Q: What does DFT (r2SCAN) give for WO3 (Pm-3m)?
A: The net magnetization is 0.0 μ_B/atom.

Task: estimate the r2SCAN+D4 result for Sb(TeO3)F (P21).
Answer: net magnetization 0.0 μ_B/atom

Task: estimate the r2SCAN+rVV10 result for AgGa4 (P4/mmm).
Answer: net magnetization 0.0 μ_B/atom

Task: estimate the rev-vdW-DF2 result for tetragonal LaGaOI2 (P4/nmm).
Answer: net magnetization 0.0 μ_B/atom

Task: estimate the DFT (r2SCAN) result for orthorhombic perovskite YGaO3.
Answer: net magnetization 0.0 μ_B/atom

Task: estimate the DFT (r2SCAN) result for LaSb2Te (Cmcm).
Answer: net magnetization 0.0 μ_B/atom

Task: estimate the r2SCAN+D4 result for TiTeO4 (C2/c).
Answer: net magnetization 0.0 μ_B/atom

Task: estimate the DFT (r2SCAN) result for monoclinic cesium thorate (Cs2ThO3) (C2/m).
Answer: net magnetization 0.0 μ_B/atom